According to r2SCAN meta-GGA, MoVGe₃As (Cm) has a mean distance d_avg of the 10 nearest atoms from the As site of 2.718 Å.